DFT results

We ran PBEsol on HSE06 geometries on substitutional Zn on the Si site (ZnSi) in 3C-SiC (space group #216) (3C polytype, charge -1, spin 1/2, about C3v symmetry, nucleus: C with 3 Si at 1.86 Å and 1 Zn at 2.19 Å, with the most spin) and found that its ¹³C isotropic hyperfine parameter a_iso is 35.1 MHz, its anisotropic ¹³C HFC A_aniso (A∥ = A_iso + 2A_aniso) is 35.5 MHz and its atomic spin population (Voronoi partitioning) is 0.378 electrons.